DFT results

rhombohedral Mg$_{2}$AgO$_{6}$Br (No. 146)
functional: r2SCAN
remark: doubtful: two programs disagree under PBEsol
index of refraction at 589 nm: 2.541

Hf3Ta2WN6 (P3m1)
functional: PBEsol
index of refraction at 589 nm: 2.986
index of refraction at 193 nm: 2.638

rhombohedral HfTiFe$_{3}$As$_{2}$ (No. 160)
functional: r2SCAN
remark: doubtful: two programs disagree under PBEsol
index of refraction at 589 nm: 4.793
extinction coefficient k at 589 nm: 2.967
extinction coefficient k at 193 nm: 2.279

orthorhombic Mo$_{2}$IrCo$_{5}$ (No. 38)
functional: r2SCAN
remark: doubtful: two programs disagree under PBEsol
index of refraction at 589 nm: 5.644
extinction coefficient k at 589 nm: 5.099
extinction coefficient k at 193 nm: 2.420